r²SCAN+rVV10 gives a free-standing (001) film of 12 cation layers cut from polar orthorhombic (Pca21) HfO2 (polar axis c, 1×2 cell, with 1 × (O²⁻ added on the positive face and O²⁻ taken off on the negative face) per 52 Å² cell) (remark: not checked against measurements) an average bond length d_avg of O coordinated to 2 metal atoms at the surface with negative polarization charge of 1.96 Å, a mean Bader charge qB of oxygen with 2 cation neighbours at the negatively polarised face of -1.23 e, an average bond length d_avg of O coordinated to 3 metal atoms at the surface with negative polarization charge of 2.14 Å and a mean Bader charge qB of oxygen with 3 cation neighbours at the negatively polarised face of -1.34 e. r²SCAN+rVV10 gives a free-standing (001) slab of polar orthorhombic (Pca21) Hf0.5Zr0.5O2 with 12 cation layers (polarization along c, alternating Hf and Zr planes, 1×2 supercell, 1 O²⁻ moved from the negative to the positive surface per 53 Å² cell) (remark: not checked against measurements) an average bond length d_avg of O coordinated to 2 metal atoms at the surface with negative polarization charge of 1.97 Å, a mean Bader charge qB of oxygen with 2 cation neighbours at the negatively polarised face of -1.23 e, an average bond length d_avg of O coordinated to 3 metal atoms at the surface with negative polarization charge of 2.15 Å and a mean Bader charge qB of oxygen with 3 cation neighbours at the negatively polarised face of -1.35 e. r²SCAN+rVV10 predicts that a freestanding (-101)-oriented monoclinic ZrO2 (P21/c) thin film with a thickness of 8 cation layers (both in-plane lattice parameters strained by +1.5%, bare faces) (remark: not checked against measurements) has a mean bond distance from surface O to its 2 nearest-neighbor cations of 2.01 Å, a mean net Bader charge of surface O coordinated to 2 metal atoms of -1.30 e, a mean bond distance from surface O to its 3 nearest-neighbor cations of 2.12 Å and a mean net Bader charge of surface O coordinated to 3 metal atoms of -1.31 e.